Ni3Si (Pm-3m, No. 221), N bound to the Si vacancy, N coordination: 1 Si + 4 Ni, incl. E_f(V_Si) vs. elemental Si, N source: NH3, H2 released; RPBE on rescaled r²SCAN geometries (remark: not checked against measurements); solution energy (without zero-point energy): 5.38 eV; solution energy (with zero-point energy from r2SCAN): 4.99 eV